First-principles data

When an O atom (of a hydroxyl; neighbours Zn at 1.94 Å (which has 4 O), Ga at 1.94 Å (5 O); H at 0.994 Å; 0.99 Å from the defect) at interstitial H (charge -1; as a hydroxyl; nearest metals Zn at 2.4 Å, Ga at 2.5 Å, Ga at 2.7 Å, Zn at 2.9 Å and Zn at 2.9 Å) in amorphous InGaZnO4 is calculated with r2SCAN (remark: not checked against measurements; a learned potential made the glass; it may ionize in a larger cell; metals trap two of the electrons, and in HSE06 such forms are almost never as stable as charge +1; without the cell's charged background, about 0.2 eV higher per unit of positive charge; with the core hole its sign may differ), the initial-state oxygen 1s core-electron binding energy minus its mean value in the film without defects is 0.31 eV and the initial-state O 1s core-level shift (CLS) from the same atom's binding energy in the pristine structure is 0.09 eV.